formula, space group, system, method, remark, result
low quartz (SiO2), -, "nearest-neighbor Al_Si–C_O pair, minimum-energy configuration at every charge state", r²SCAN, depends on the cell's size; not checked against measurements, "relaxation volume in charge state +1 with the Fermi level at the valence band maximum 4.2 Å^3; relaxation volume of the defect with charge +1, electron chemical potential at the CBM 19.1 Å^3; dE_f/dε_∥ ((001) biaxial strain, tension positive, charge state +1, EF = E_VBM) -76 meV/%; dE_f/dε for uniaxial stress ∥ [100] (ε > 0 in tension, q = +1, EF = E_VBM, min. over orientations) -98 meV/%; maximum strain derivative of the defect formation energy over orientations, uniaxial tension along [100], charge state +1, Fermi level at the VBM 59 meV/%"
beta-Ga2O3, C2/m, "Ti on Ga's site next to a vacancy of Ga, in its lowest form at each charge", r²SCAN, the spin is unsure; not checked against measurements, "relaxation volume in charge state +1 with the Fermi level at the valence band maximum -0.6 Å^3; relaxation volume of the defect with charge +1, electron chemical potential at the CBM 6.7 Å^3"
4H-SiC, P63mc, "Ga on Si's site next to P on C's site, in its lowest form at each charge", r²SCAN, not checked against measurements, "relaxation volume of the defect with charge 0 15.5 Å^3; slope of the defect formation energy versus biaxial strain in the (001) plane (tensile positive) for charge state 0 -394 meV/%; dE_f/dε for uniaxial stress ∥ [100] (ε > 0 in tension, q = 0, min. over orientations) -171 meV/%; highest slope of formation energy vs. tensile strain among defect orientations, uniaxial stress along [100], charge 0 -151 meV/%"
Ge-I, -, "Hg_Ge center, minimum-energy configuration at every charge state", r²SCAN, -, "relaxation volume in charge state -2 with the Fermi level at the valence band maximum 12.2 Å^3; relaxation volume of the defect with charge -2, electron chemical potential at the CBM -2.7 Å^3; dE_f/dε_∥ ((001) biaxial strain, tension positive, charge state -2, EF = E_VBM) -71 meV/%; strain derivative of the defect formation energy under uniaxial tension along [110], charge state -2, Fermi level at the VBM -35 meV/%"
wurtzite AlN, P63mc, "nearest-neighbor Li_Al–Si_Al pair, minimum-energy configuration at every charge state", r²SCAN, not checked against measurements, "relaxation volume in charge state -1 with the Fermi level at the valence band maximum -0.6 Å^3; relaxation volume of the defect with charge -1, electron chemical potential at the CBM -7.4 Å^3; dE_f/dε_∥ ((001) biaxial strain, tension positive, charge state -1, EF = E_VBM) -113 meV/%; dE_f/dε for uniaxial stress ∥ [100] (ε > 0 in tension, q = -1, EF = E_VBM, min. over orientations) -53 meV/%; maximum strain derivative of the defect formation energy over orientations, uniaxial tension along [100], charge state -1, Fermi level at the VBM -32 meV/%"
tantalum nitride Ta2N, P-31m, "Br_i center, ground-state site, Br next to 6 Ta and 3 N, Ta/N displaced from lattice positions", r²SCAN, "rough, from a coarse k-mesh", relaxation volume ΔV_rel 20.9 Å^3
zircon-type HfSiO4, -, "nearest-neighbor B_Si–Y_Hf pair, minimum-energy configuration at every charge state", r²SCAN, not checked against measurements, "relaxation volume of the defect with charge 0 5.4 Å^3; slope of the defect formation energy versus biaxial strain in the (001) plane (tensile positive) for charge state 0 -79 meV/%; dE_f/dε for uniaxial stress ∥ [100] (ε > 0 in tension, q = 0, min. over orientations) -63 meV/%; highest slope of formation energy vs. tensile strain among defect orientations, uniaxial stress along [100], charge 0 -12 meV/%"
CuAu-type In0.5Ga0.5As, -, "nearest-neighbor Be_Ga–V_As pair, ordered alloy, lowest-energy configuration for each charge state", r²SCAN, not checked against measurements, "relaxation volume of the defect with charge 0 -22.0 Å^3; slope of the defect formation energy versus biaxial strain in the (001) plane (tensile positive) for charge state 0 121 meV/%; lower limit over orientations of the formation energy vs. tensile strain slope, [100] uniaxial stress in the tetragonal setting, charge 0 -17 meV/%; formation energy change per unit tensile strain under uniaxial stress along [100] (tetragonal axes), highest value over orientations, q = 0 136 meV/%"
baddeleyite (ZrO2), -, "nearest-neighbor C_O–La_Zr pair, minimum-energy configuration at every charge state", DD-r2SCAN, not checked against measurements, "relaxation volume in charge state +3 with the Fermi level at the valence band maximum 8.7 Å^3; relaxation volume of the defect with charge +3, electron chemical potential at the CBM 9.7 Å^3; dE_f/dε_∥ ((001) biaxial strain, tension positive, charge state +3, EF = E_VBM) -276 meV/%; strain derivative of the defect formation energy under uniaxial tension along [100], charge state +3, Fermi level at the VBM 37 meV/%"
ordered Hf0.5Zr0.5O2, Pc, "nearest-neighbor W_Hf–Y_Zr pair, ordered alloy, lowest-energy configuration for each charge state", DD-r2SCAN, not checked against measurements, "relaxation volume in charge state -1 with the Fermi level at the valence band maximum 4.4 Å^3; relaxation volume of the defect with charge -1, electron chemical potential at the CBM 2.3 Å^3"
ZrSiO4, I41/amd, "La on Zr's site next to P on Si's site, in its lowest form at each charge", HSE06, not checked against measurements, "relaxation volume of the defect with charge 0 15.8 Å^3; slope of the defect formation energy versus biaxial strain in the (001) plane (tensile positive) for charge state 0 -339 meV/%; dE_f/dε for uniaxial stress ∥ [100] (ε > 0 in tension, q = 0, min. over orientations) -165 meV/%; highest slope of formation energy vs. tensile strain among defect orientations, uniaxial stress along [100], charge 0 -159 meV/%"
tantalum nitride TaN, P-6m2, "diffusion of interstitial Ar, Ar substitutional on a N site by kick-out in the ground state, highest saddle of [001] migration, Ar coordinated by 3 N + 6 Ta", r²SCAN, "rough, from a coarse k-mesh", relaxation volume ΔV_rel 19.2 Å^3
wurtzite GaN, -, "nearest-neighbor S_N–V_Ga pair, minimum-energy configuration at every charge state", HSE06, not checked against measurements, "relaxation volume in charge state -1 with the Fermi level at the valence band maximum 9.2 Å^3; relaxation volume of the defect with charge -1, electron chemical potential at the CBM 3.1 Å^3; dE_f/dε_∥ ((001) biaxial strain, tension positive, charge state -1, EF = E_VBM) -113 meV/%; dE_f/dε for uniaxial stress ∥ [100] (ε > 0 in tension, q = -1, EF = E_VBM, min. over orientations) -55 meV/%; maximum strain derivative of the defect formation energy over orientations, uniaxial tension along [100], charge state -1, Fermi level at the VBM -13 meV/%"
cubic GaAs, -, "nearest-neighbor Cu_Ga–S_As pair, minimum-energy configuration at every charge state", DD-r2SCAN, -, "relaxation volume in charge state -1 with the Fermi level at the valence band maximum -10.1 Å^3; relaxation volume of the defect with charge -1, electron chemical potential at the CBM -28.3 Å^3; dE_f/dε_∥ ((001) biaxial strain, tension positive, charge state -1, EF = E_VBM) 54 meV/%; dE_f/dε for uniaxial stress ∥ [110] (ε > 0 in tension, q = -1, EF = E_VBM, min. over orientations) 25 meV/%; maximum strain derivative of the defect formation energy over orientations, uniaxial tension along [110], charge state -1, Fermi level at the VBM 28 meV/%"
rhombohedral AlLaO3, -, "nearest-neighbor N_O–V_O pair, minimum-energy configuration at every charge state", DD-r2SCAN, "rough, as the host's stress is far from linear; not checked against measurements", "relaxation volume in charge state -1 with the Fermi level at the valence band maximum 1.5 Å^3; relaxation volume of the defect with charge -1, electron chemical potential at the CBM 2.9 Å^3; dE_f/dε_∥ ((001) biaxial strain, tension positive, charge state -1, EF = E_VBM) -4 meV/%; dE_f/dε for uniaxial stress ∥ [100] (ε > 0 in tension, q = -1, EF = E_VBM, min. over orientations) -73 meV/%; maximum strain derivative of the defect formation energy over orientations, uniaxial tension along [100], charge state -1, Fermi level at the VBM 44 meV/%"
Ti3SiC2, P63/mmc, "O trapped at a vacancy of Ti, the lowest of the inequivalent Ti sites, O next to 3 Ti, one Si atom moved from its own site to a site of Ti", r²SCAN, "rough, from a coarse k-mesh", relaxation volume ΔV_rel -0.2 Å^3
zinc-blende ZnSe, F-43m, "V_Se center, minimum-energy configuration at every charge state", r²SCAN, not checked against measurements, "relaxation volume of the defect with charge 0 -25.0 Å^3; slope of the defect formation energy versus biaxial strain in the (001) plane (tensile positive) for charge state 0 84 meV/%; dE_f/dε for uniaxial stress ∥ [110] (ε > 0 in tension, q = 0, min. over orientations) 16 meV/%; highest slope of formation energy vs. tensile strain among defect orientations, uniaxial stress along [110], charge 0 69 meV/%"
monoclinic HfO2, P21/c, "nearest-neighbor S_O–Sn_Hf pair, minimum-energy configuration at every charge state", r²SCAN, not checked against measurements, "relaxation volume in charge state +2 with the Fermi level at the valence band maximum 6.2 Å^3; relaxation volume of the defect with charge +2, electron chemical potential at the CBM 7.9 Å^3; dE_f/dε_∥ ((001) biaxial strain, tension positive, charge state +2, EF = E_VBM) -181 meV/%; strain derivative of the defect formation energy under uniaxial tension along [100], charge state +2, Fermi level at the VBM 0 meV/%"
c-BN, -, "nearest-neighbor S_N–Si_B pair, minimum-energy configuration at every charge state", r²SCAN, not checked against measurements, "relaxation volume of the defect with charge 0 19.3 Å^3; lowest (most negative or least positive) strain derivative of the formation energy among defect orientations, (001) biaxial tension, q = 0 -819 meV/%; max. slope of formation energy vs. (001) biaxial tensile strain across orientational variants of the defect, charge 0 -584 meV/%; dE_f/dε for uniaxial stress ∥ [110] (ε > 0 in tension, q = 0, min. over orientations) -490 meV/%; highest slope of formation energy vs. tensile strain among defect orientations, uniaxial stress along [110], charge 0 -239 meV/%"